clean Si(001)-(2×1) with one Ge atom in the nearest equivalent top-layer site not bonded to the reaction site, reaction SiH4(g) → SiH3* + H* (dissociative adsorption) at the two atoms of one dimer (bare Si and bare Si), A = 2.36 nm² per surface cell
functional: transition-state theory on rev-vdW-DF2//r2SCAN+rVV10
remark: r2SCAN+rVV10 missed its lab check on barriers
log10 of the rate constant of crossing the barrier in s⁻¹ (from the adsorbed state, 800 °C): 10.6
log10 of the rate constant of crossing the barrier in s⁻¹ (from the adsorbed state, 1000 °C): 10.8